DFT results

At the r²SCAN + transition-state theory level, H_i in low-density a-InGaZnO4 (ρ = 5.53 g/cm³) (sample #4, 168 atoms) (remark: a learned potential made the glass; the activation energy is too high, to judge by measurements; corrected for the glass's own relaxation) shows an activation energy of the defect's diffusivity (charge +1, 100 to 400 °C) of 1.32 eV and a log10 of the diffusivity's Arrhenius prefactor in cm²/s (charge +1, 100 to 400 °C) of -1.6.